DFT results

## Si-I, substitutional Al (Al_Si)
HSE results
remark: shallow levels aren't counted
charge state stable across the entire band gap: -1 e